ZrSnCl6 [R-3]; HSE06; theoretical minimum direct energy gap 3.19 eV; bandgap calculated with spin–orbit coupling (SOC) 3.07 eV; theoretical spin-orbit-corrected direct band-gap energy 3.16 eV
ThTe3 [Cmcm]; r²SCAN; r2SCAN band gap before spin-orbit correction 0.39 eV
half-Heusler TmAuSn; r²SCAN; energy separation ΔE to the next valence band 0.00 eV
FeP3O11 [C2/c]; r2SCAN+U; bulk modulus B0 16 GPa
Y6ZnAl5 [Cmmm]; r²SCAN; shear elastic modulus 40.3 GPa; Young's modulus 101 GPa; Poisson's ratio ν 0.25; density 4.36 g/cm3; hydrostatic bulk modulus 66.4 GPa; universal anisotropy 2.9
NaCa2NpO6 [R3], 237Np Mössbauer spectrum; r²SCAN; isomeric shift of Np referred to NpAl2 -84 mm/s; quadrupole coupling eQV_zz at the Np site 21.30 mm/s; Np-site Vzz 10.9 ×10²¹ V/m²; asymmetry parameter of the electric field gradient at Np 0.00
V4CuGaC2 [P-6m2]; r²SCAN; absorption cross section per unit volume of a small sphere in water from 400 to 700 nm 13 μm²/μm³; absorption cross section per unit volume of a small sphere in water from 700 to 1350 nm 4.9 μm²/μm³
RbNaInCl3 [P21/m]; r2SCAN+rVV10; average Bader volume of Rb 27.8 Å^3; average Bader volume of Na 10.1 Å^3; average Bader volume of In 34.4 Å^3; average Bader volume of Cl 35.5 Å^3
Pd3AgSe [Pa-3]; r²SCAN; formation energy from the elements -0.19 eV atom⁻¹
CH2N5Rb [Pnma]; r2SCAN+rVV10; E_hull 85 meV/atom; cohesion energy 4.35 eV atom⁻¹; density 2.57 g/cm3
CaYMg6 [Amm2]; r²SCAN; formation energy from the elements -0.06 eV atom⁻¹
Sr2AgSn2 [C2/m], Sn-119 Mossbauer data; r²SCAN; average isomer shift relative to CaSnO3 or SnO2 1.97 mm/s